## Bi3 Na4 Sb1 Se8 (R-3m)
TPSS results
remark: doubtful: it includes the strain energy of another functional's geometry
mixing energy relative to NaBiSe2 and NaSbSe2 in the Fd-3m structure: 0.791 meV/atom